Calculated properties

When the reaction O-Ti(NMe2)3* + OH → O-Ti(NMe2)2(OH)* + NMe2 (ligand's substitution by a radical; following O-H* + Ti(NMe2)4 → O-Ti(NMe2)3* + HNMe2; the grafted Ti is bonded to one O of the surface) on hydroxylated anatase TiO2(001) with 4.7 terminal OH/nm² (1.28 nm² cell) is calculated with RPBE//r2SCAN+rVV10 (remark: not checked against measurements; the starting surface has a lower form), the reaction energy (from the separated reactants to the separated products) is -2.00 eV. When the reaction Al(SCH3)3* → Al vacancy + Al(SCH3)3(g) at a top Al atom (originally bonded to 3 O and 3 F) on fluorinated α-Al2O3(0001) with 15.3×10¹⁴ F/cm² (1.37 nm² cell) is calculated with RPBE//r2SCAN+rVV10 (remark: not checked against measurements), the desorption energy of the etch product is -0.47 eV. We ran DD-PBE0 on HSE06 geometries on the complex formed by Si at the Ge position and Al at the Ge position (Si_Ge–Al_Ge) in tetragonal germania (charge 0, spin 1/2, about Cs symmetry, nucleus: O with 1 Si at 1.78 Å and 2 Ge at 1.89 to 1.95 Å, 2.54 Å from the atom with the most spin, mean of 2 alike) and found that its isotropic ¹⁷O hyperfine coupling a is -3.20 MHz, its axial ¹⁷O hyperfine coupling b (A∥ = a + 2b) is -5.49 MHz, its quadrupole coupling eQVzz/h of ¹⁷O is 6.95 MHz and its net spin on the atom (in its Voronoi cell) is 0.028 electrons. We ran B3LYP-D4/C-PCM on the fifth transition state in the aqueous cleavage of the Si-N bond of Si(NH2)3-NHBH2 (a cluster model of SiBN) by water (helped by H3PO4) (3 further explicit waters, etchant at 1 mol/L, associative path; at this point: H transfer) and found that its Si-N distance (bond to the leaving group) is 1.941 Å and its magnitude of the imaginary frequency is 636 cm-1. We ran r2SCAN+rVV10//rev-vdW-DF2 on the reaction AlH(CH3)2* → AlH(CH3)* + CH3* on Al/Sc-terminated Al3Sc(111) precovered with 8.6 CH3 per nm² (1.16 nm² cell) (remark: the same calculation in rev-vdW-DF2 missed its lab check on clean surfaces' barriers) and found that its activation barrier from the adsorbed reactant is 1.33 eV and its energy of the transition state relative to the gas-phase reactant is 0.73 eV. We ran rev-vdW-DF2 on the band of the Si-O stretch of OH bonded to Si (mixed with the wag of CH2 bonded to C and Ru; motion of the slab's own bonds; the higher in wavenumber of 2 such; one mode per cell) at the reacting site after the step O-H* + Ru(EtCp)(dmpd) → O-Ru(dmpd)* + EtCpH (dmpd = 2,4-dimethylpentadienyl) on α-cristobalite SiO2(101) with a single-silanol density of 4.9 nm⁻² (1.6 nm² cell) (remark: the product may have lower forms) and found that its mean length of the stretching bonds is 1.635 Å. We ran RPBE//rev-vdW-DF2 on the reaction AlH2(acac)* → AlH2* + acac* on Pt(111) (acac: acetylacetonate) (remark: the path may rise further; only an estimate, as no saddle converged; further bonds break past the saddle) and found that its energy of the transition state relative to the gas-phase reactant is 1.47 eV. We ran PBEsol ΔSCF on r2SCAN+rVV10 geometries on a C atom (in C6H17HfN3; bonded to 3 H and N; one of 5 alike) of the adsorbed product of the step O-Hf(NMe2)3* + O → O-Hf(NMe2)2(NMeCH2)* + OH (earlier: Hf(NMe2)4 binds at O-H and loses NMe2 as HNMe2) on hydroxylated monoclinic HfO2(-111), with 2.3 terminal OH and 2.3 bridging OH per nm² (coverage 0.76 per nm²) (remark: not checked against measurements; the product may have lower forms) and found that its core-level C 1s binding-energy shift (relative to C bonded to 3 H and N in gaseous Hf(NMe2)4, a mean over 8 such atoms) is -0.29 eV. When AlP (F-43m) with a substitutional zinc concentration of 1.5×10²¹ cm⁻³ (6.25% of the aluminum sublattice) (periodic array of neutral dopants, at the undoped r2SCAN lattice, no spin-orbit coupling) is calculated with HSE06 on r2SCAN geometries (remark: this method missed its lab check), the theoretical change in the band gap on doping (between the host-like band edges) is -0.075 eV. When an O atom (bonded to 2 In, 1 Ga and 1 Zn; 3.53 Å from the defect) at an O vacancy with one H 2.1 Å away (charge -1; as H on metal; the missing O was bonded to 1 In and 2 Ga; the metals nearest to the vacant site are Ga at 1.6 Å, Ga at 1.6 Å, In at 2.3 Å, Ga at 3.5 Å and Ga at 3.8 Å) in non-crystalline In–Ga–Zn oxide with [In]:[Ga]:[Zn] = 2:3:1 is calculated with LAK on r2SCAN geometries (remark: such values missed their lab check; a learned potential made the glass; metals trap two of the electrons, and in HSE06 such forms are almost never as stable as charge +1), the quadrupole coupling C_Q of ¹⁷O is -2.24 MHz. When the bound N–vacancy pair, with the vacancy on the Nb site, in niobium monocarbide (NbC) (Fm-3m) (N next to 5 Nb, host C displaced off the lattice sites, including the vacancy's formation, N taken from NH3 with release of H2, removed Nb referred to the pure element) is calculated with PBEsol on rescaled r2SCAN geometries (remark: not checked against measurements; the defect's cell may have distorted, which slightly raises its energy), the solution energy (without zero-point energy) is 5.70 eV and the solution energy (with zero-point energy from r2SCAN) is 5.27 eV. We ran B3LYP-D4/C-PCM on the first transition state in the aqueous cleavage of the Si-N bond of Si(OPO(OH)2)(OH)2-NHSiH3 (a cluster model of nitride in phosphoric acid) by H3PO4 with H3O⁺ (3 further explicit waters, etchant at 1 mol/L, its parts already together, associative path; at this point: Si-O forms and H transfer) and found that its Si-N distance (bond to the leaving group) is 1.852 Å, its magnitude of the imaginary frequency is 63 cm-1, its Si-O distance (forming bond) is 2.509 Å and its angle between the forming bond and the bond to the leaving group is 173 degrees. When the first transition state for Si-O bond cleavage by F⁻ in the SiO2 cluster model Si(OSiH3)F2-OSiH3 in water (1 further explicit water, etchant at 1 mol/L, associative path; at this point: Si-F forms) is calculated with ωB97M-V/SMD//B3LYP-D4, the Si-O Wiberg bond order (bond to the leaving group) is 0.77, the intrinsic atomic orbital charge on the central Si is 2.07 e, the intrinsic atomic orbital charge on the leaving O is -1.02 e and the Si-F Wiberg bond order (forming bond) is 0.04. When the CH3CH2I* → CH3CHI* + H* step on the (111) facet of Ir precovered with 1.9 hfac per nm² (1.61 nm² cell, hfac: hexafluoroacetylacetonate) is calculated with optB88-vdW//rev-vdW-DF2 (remark: the same calculation in rev-vdW-DF2 missed its lab check on clean surfaces' barriers; any barrier to entering the layer is left out), the energy of the transition state relative to the gas-phase reactant is -0.49 eV. We ran r2SCAN on a vacancy of In next to a vacancy of O in bixbyite In2O3 (Ia-3) (on the In site with 6 O neighbours at a mean 2.19 Å, net spin 1 μB at charge 0 and 0 μB at charge -1) (remark: one charge is never the lowest (negative U); the host also self-traps holes; from an extrapolated curve; such barriers missed their lab check, and real ones can be far lower) and found that its classical capture barrier from the configuration-coordinate curves (hole capture at charge -1) is 0.04 eV. When the gas-phase DEA pathway from InCl2(NC4H8) to the fragment anion NC4H8⁻ and its neutral counterpart InCl2 (ligand: pyrrolidino) is calculated with CCSD(T)//ωB97X-D3(BJ) (remark: not checked against measurements), the thermochemical threshold energy at 0 K is 1.84 eV. We ran rev-vdW-DF2//r2SCAN+rVV10 on the ligand transfer F* + TiCl4 → Cl* + TiFCl3, which hands Cl to a top In atom (originally bonded to 6 F; already with 1 Cl in place of as many F) on InF3 (01-12) surface (1.17 nm² cell) (remark: not checked against measurements) and found that its adsorption energy before reaction (negative if bound) is -1.43 eV and its reaction energy (from the separated reactants to the separated products) is -0.24 eV. We ran transition-state theory with Eckart tunneling on PW6B95-D3(BJ)//ωB97X-D3(BJ) on the reaction of TiBr4 with CH3CH2OH to form Ti(CH3CH2O)Br3 and HBr in the gas phase (remark: the same calculation in ωB97M-V missed its lab check on rates) and found that its log10 of the rate constant in cm³ molecule⁻¹ s⁻¹ (100 °C, high-pressure limit) is -16.9, its log10 of the rate constant in cm³ molecule⁻¹ s⁻¹ (200 °C, high-pressure limit) is -16.3, its log10 of the rate constant in cm³ molecule⁻¹ s⁻¹ (300 °C, high-pressure limit) is -15.9 and its log10 of the rate constant in cm³ molecule⁻¹ s⁻¹ (400 °C, high-pressure limit) is -15.6. We ran r2SCAN+rVV10 on the band of the antisymmetric deformation of CH3 bonded to two Rh (the higher in wavenumber of 2 such; one mode per cell) at the reacting site before the step Me* + H* → CH4 (earlier: CH4 dissociates at a bond to H) on clean (111) surface of rhodium (1.0 nm² cell) (remark: not checked against measurements) and found that its infrared intensity (per cell, field normal to the surface) is 0.0 km/mol. We ran RPBE//rev-vdW-DF2 on SiH4* on Si-terminated IrSi(011) (b < a < c) at a preadsorbed Cl coverage of 8.9 nm⁻² (1.57 nm² cell) (remark: the same calculation in rev-vdW-DF2 missed its lab check on clean surfaces) and found that its adsorption energy (negative if bound) is 0.09 eV. When interstitial Au in 4H-SiC (P63mc) (4H polytype, charge +2, spin 1/2, about Cs symmetry, nucleus: Si with 4 C at 1.84 to 1.89 Å, 1.84 Å from the atom with the most spin, mean of 2 alike) is calculated with DD-PBE0 on HSE06 geometries, the net spin on the atom (in its Voronoi cell) is 0.007 electrons. When single Ga atom on free-standing ML 1H-WS2 with an in-plane S divacancy, both vacancies in the top face at adjacent sites is calculated with RPBE on r2SCAN+rVV10 geometries (remark: the same calculation in r2SCAN+rVV10 missed its lab check), the binding energy (at its deepest site, against the free atom, positive if bound) is 1.61 eV, the energy relative to the free atom (at the transition state for passing through) is 2.78 eV, the energy relative to an adatom on the pristine sheet (at its deepest site) is -1.31 eV and the energy relative to an adatom on the pristine sheet (at the transition state for passing through) is 3.08 eV. We ran ωB97M-V/C-PCM//B3LYP-D4 on the Si–O bond-breaking reaction of the SiO2 model cluster Si(OH)F2-OSi(OH)3 with HF and H3PO4 in water (3 further explicit waters, etchant at 1 mol/L, its parts already together, associative path) (remark: this method missed its lab check) and found that its Gibbs energy of the reactant complex relative to the separated reactants (25 °C) is 20.4 kJ/mol, its Gibbs energy of the first transition state relative to the separated reactants (Si-F forms and H transfer, 25 °C) is 43.2 kJ/mol, its Gibbs energy of the first intermediate relative to the separated reactants (adduct, 25 °C) is 13.3 kJ/mol, its Gibbs energy of the second intermediate relative to the separated reactants (adduct, 25 °C) is 51.3 kJ/mol, its Gibbs energy of the third transition state relative to the separated reactants (Si-O breaks, 25 °C) is 50.4 kJ/mol and its Gibbs energy of the product complex relative to the separated reactants (25 °C) is 41.0 kJ/mol. We ran r2SCAN on a Zn atom (bonded to 4 O; 3.33 Å from the defect) at interstitial H (charge +1; as a hydroxyl; nearest metals Ga at 2.4 Å, Zn at 2.6 Å, In at 3.0 Å, Ga at 3.1 Å and Zn at 3.3 Å) in non-crystalline In–Ga–Zn oxide with [In]:[Ga]:[Zn] = 1:3:2 (remark: not checked against measurements; a learned potential made the glass; without the cell's charged background, about 0.2 eV higher per unit of positive charge; with the core hole its sign may differ) and found that its initial-state Zn 1s binding-energy shift (relative to its element's mean in the defect-free film) is -0.06 eV and its initial-state Zn 1s binding-energy shift (relative to the same atom without the defect) is 0.00 eV.